Calculations on ordered Ge0.125Si0.875 (space group Amm2) (biaxial ε∥ = +0.5%, (100) plane) with DFT (PBEsol) yield a longest Si bond length in the first coordination shell of 2.405 Å.
With r2SCAN meta-GGA, we obtain for CuGaSiO4 (space group Cc) (-1% biaxial strain in the (001) plane) a longest Si bond length in the first coordination shell of 1.687 Å and a strain along the (001) plane normal of 0.672 %.
With DFT (PBE), we obtain for HfNiSi2 (hafnium nickel silicide) (space group Pmma) a longest Si bond length in the first coordination shell of 2.769 Å.
Calculations on Co2PtSi6 (space group Immm) (-2.25% biaxial strain in the (100) plane) with DFT (PBEsol) yield a longest Si bond length in the first coordination shell of 2.953 Å and a strain along the (100) plane normal of 2.221 %.
With DFT (PBE), we obtain for PtNiSi2 (space group Pmc21) (-2.25% biaxial strain in the (001) plane) a longest Si bond length in the first coordination shell of 2.756 Å and a strain along the (001) plane normal of 2.188 %.
With DFT (PBE), we obtain for Sn2GeSiO8 (space group Imm2) (-1.2% biaxial strain in the (001) plane) a longest Si bond length in the first coordination shell of 1.950 Å and a strain along the (001) plane normal of 0.713 %.
Calculations on ordered NiGe0.5Si0.5 (space group Pmm2) (under uniaxial strain of +2.4% in the [100] direction) with DFT (PBE) yield a longest Si bond length in the first coordination shell of 2.780 Å and a mean ε_trans of -1.088 %.
Calculations on CoCuSi2 (cobalt copper silicide) (space group Pmc21) (biaxial ε∥ = -1%, (001) plane) with DFT (PBEsol) yield a longest Si bond length in the first coordination shell of 2.624 Å and a strain along the (001) plane normal of 0.852 %.
Calculations on HfPtSi (hafnium platinum silicide) (space group Pnma) (under uniaxial strain of -3% in the [001] direction) with DFT (PBEsol) yield a longest Si bond length in the first coordination shell of 2.825 Å and a mean ε_trans of 0.934 %.
With DFT (PBE), we obtain for FeNiSi2 (iron nickel silicide) (space group P21) (under uniaxial strain of +2% in the [100] direction) a longest Si bond length in the first coordination shell of 2.828 Å and a mean ε_trans of -0.552 %.
With DFT (PBE), we obtain for ordered Si0.5Ge0.5 (space group Pm) (under uniaxial strain of +1.6% in the [010] direction) a longest Si bond length in the first coordination shell of 2.454 Å and a mean ε_trans of -0.270 %.
Calculations on NbTi3Si4 (niobium titanium silicide) (space group Pmmm) (biaxial ε∥ = +1.2%, (001) plane) with DFT (PBEsol) yield a longest Si bond length in the first coordination shell of 2.899 Å and a strain along the (001) plane normal of -1.216 %.
With DFT (PBE), we obtain for GeSi5C2 (space group Pmm2) (+0.5% biaxial strain in the (001) plane) a longest Si bond length in the first coordination shell of 2.318 Å and a strain along the (001) plane normal of -0.416 %.
With PBE+D3(BJ), we obtain for SiCO4 (space group Cmmm) a longest Si bond length in the first coordination shell of 1.668 Å.
With r2SCAN meta-GGA, we obtain for ZrTiSi4 (space group C2/m) (-1% biaxial strain in the (010) plane) a longest Si bond length in the first coordination shell of 2.888 Å and a strain along the (010) plane normal of 0.653 %.
With r2SCAN meta-GGA, we obtain for ordered PdSi0.25Ge0.75 (space group P21/m) (at 6 GPa) a longest Si bond length in the first coordination shell of 2.842 Å and a change in cell volume of -3.773 %.
Calculations on ordered Sn0.0625Si0.25Ge0.6875 (space group Pm) (biaxial ε∥ = -1%, (010) plane) with r2SCAN meta-GGA yield a longest Si bond length in the first coordination shell of 2.539 Å and a strain along the (010) plane normal of 0.456 %.
With DFT (PBEsol), we obtain for ordered Sn0.2Si0.3Ge0.5 (space group Cm) (biaxial ε∥ = +1.2%, (100) plane) a longest Si bond length in the first coordination shell of 2.602 Å and a strain along the (100) plane normal of -0.662 %.
Calculations on HfTiSi4 (space group F222) (+2% uniaxial strain along [001]) with DFT (PBE) yield a longest Si bond length in the first coordination shell of 3.328 Å and a mean ε_trans of -0.299 %.
With DFT (PBE), we obtain for Si2N2O (space group Cmc21) (+1% uniaxial strain along [010]) a longest Si bond length in the first coordination shell of 1.746 Å and a mean ε_trans of -0.170 %.
Calculations on Sn3Ge3Si2 (space group Pmm2) (+2% uniaxial strain along [010]) with DFT (PBEsol) yield a longest Si bond length in the first coordination shell of 2.609 Å and a mean ε_trans of -0.468 %.
With DFT (PBEsol), we obtain for ordered NiGe0.375Si0.625 (space group Pm) (biaxial ε∥ = -0.75%, (001) plane) a longest Si bond length in the first coordination shell of 2.708 Å and a strain along the (001) plane normal of 0.752 %.
With PBE+D3(BJ), we obtain for orthorhombic SiS2 (biaxial ε∥ = +1.6%, (001) plane) a longest Si bond length in the first coordination shell of 2.143 Å and a strain along the (001) plane normal of -0.012 %.
With DFT (PBEsol), we obtain for SnSi2O6 (space group C2) (under uniaxial strain of -2% in the [001] direction) a longest Si bond length in the first coordination shell of 1.639 Å and a mean ε_trans of 0.539 %.
Calculations on TiNbSi2 (titanium niobium silicide) (space group Cmmm) (biaxial ε∥ = +2.4%, (001) plane) with DFT (PBEsol) yield a longest Si bond length in the first coordination shell of 2.971 Å and a strain along the (001) plane normal of -2.191 %.
With DFT (PBE), we obtain for Zr2W3Ti3Si8 (space group Pmm2) a longest Si bond length in the first coordination shell of 3.136 Å.
Calculations on Si3C2 (space group Cm) (under uniaxial strain of -0.8% in the [010] direction) with DFT (PBE) yield a longest Si bond length in the first coordination shell of 2.392 Å and a mean ε_trans of 0.094 %.
Calculations on GeSiN2O (space group Cm) (biaxial ε∥ = +3%, (001) plane) with DFT (PBE) yield a longest Si bond length in the first coordination shell of 1.789 Å and a strain along the (001) plane normal of -0.965 %.
Calculations on VSi (vanadium silicide) (space group Amm2) with DFT (PBE) yield a longest Si bond length in the first coordination shell of 2.990 Å.
Calculations on ordered Hf0.25Ti0.75Si (space group Pm) (biaxial ε∥ = -1.2%, (001) plane) with DFT (PBE) yield a longest Si bond length in the first coordination shell of 2.858 Å and a strain along the (001) plane normal of 1.063 %.
Calculations on ordered Si0.5Sn0.5 (space group C2/c) (biaxial ε∥ = +0.5%, (001) plane) with DFT (PBE) yield a longest Si bond length in the first coordination shell of 2.636 Å and a strain along the (001) plane normal of -0.432 %.
With DFT (PBEsol), we obtain for ordered Sn0.5Si0.5O2 (space group P2) (biaxial ε∥ = +1.2%, (100) plane) a longest Si bond length in the first coordination shell of 1.653 Å and a strain along the (100) plane normal of -0.815 %.